Computed values

r2SCAN+rVV10 run on NbIn7Sb8 [F-43m] finished: modulus of rigidity (G) = 20 GPa, E = 53 GPa
r2SCAN run on AuBe5-type HfNi5 finished: modulus of rigidity (G) = 101 GPa, E = 260 GPa
r2SCAN run on low-temperature Ni3Sn2 finished: modulus of rigidity (G) = 68 GPa, E = 177 GPa
r2SCAN run on Hf8N8Te9 [R-3m] finished: modulus of rigidity (G) = 25 GPa, E = 69 GPa
r2SCAN run on Lu2Hf2ZrC2N3 [I4/mmm] finished: modulus of rigidity (G) = 180 GPa, E = 426 GPa
PBEsol run on CsBi6Hf15N12 [P-31m] finished: modulus of rigidity (G) = 28 GPa, E = 74 GPa
r2SCAN run on CuSc7S6 [R-3] finished: modulus of rigidity (G) = 63 GPa, E = 156 GPa
r2SCAN+rVV10 run on CuAlI4 [P-42c] finished: modulus of rigidity (G) = 10 GPa, E = 25 GPa